CdZnO2 in P3m1, In substituting for Cd, 1 in 9 by GGA-PBE → calculated E_LUMO − E_HOMO 0.000 eV
LiCl in P63mc, (10-10) surface, 13.6 Å film by GGA-PBE → E_vac − E_VBM 7.47 eV
Al4AsSb3(010) in No. 8, 8.6 Å thick film by GGA-PBEsol → calculated energy band gap 0.72 eV
MoVS2Se2 in No. 156 by PBE+D3(BJ) → N(E) within ~0.4 eV of EF 0.273 states/eV per atom, spin polarization near the Fermi level -22.46 %, largest single-site spin moment (m_max) 0.764 μB
CoIrGa6 in No. 31 by LDA (remark: doubtful: it includes the strain energy of another functional's geometry) → E_f -0.34 eV per atom
B20 NiSi in P213, (001) surface, 4.5 Å film by r²SCAN → surface energy 1.02 J/m²
AuGa in Pnma, (100) surface, 12.4 Å film by LDA (remark: doubtful: it includes the strain energy of another functional's geometry) → surface energy 1.19 J/m²
W3MoO12 in No. 123 by GGA-PBEsol → unit-cell parameter a 7.608 Å, unit cell dimension c 3.804 Å, ρ_calc 6.332 g/cc, nearest-neighbor distance averaged over all atoms 1.900 Å, average distance between W and its 6 nearest neighbours 1.903 Å
Sb3GaSe4Te2, neutral Sb-on-Te antisite defect (Sb_{Te}) (site 2 of 2) in a sheet, supercell size: 20 atoms by HSEsol (remark: doubtful: the run may have ended in a false, metastable or unconverged electronic or spin state) → WF 5.06 eV
Cs2O(11-20) in No. 166, 10.7 Å thick film by GGA-PBEsol (remark: doubtful: it includes the strain energy of another functional's geometry) → surface energy 0.18 J/m²
Cd2HgS2Se(010) in No. 8, 6.2 Å thick film by GGA-PBE → E_vac − E_VBM 5.67 eV
CdHgS2(100) in No. 29, 10.8 Å thick film by r²SCAN → calculated energy band gap 1.45 eV
Hf4Al3 in No. 65, Zn-for-Al substitution (Zn_{Al}), on 1 of 12 sublattice sites by GGA-PBEsol → substitution energy E_sub 0.28 eV
Sc2InN3(001) in No. 71, 19.2 Å thick film by LDA → electron affinity 3.68 eV
hcp Zn(10-10) in No. 194, 13.8 Å thick film by PET-OMAD-S (machine-learned potential) → surface energy 0.76 J/m² [measured: Zn (P63/mmc): mean surface energy = 0.83 J/m² (solid-vapor, at the melting point)]
TiCrC2 in No. 166, neutral C self-interstitial (C_{i}), supercell size: 28 atoms by GGA-PBEsol → largest displacement of a host atom 0.508 Å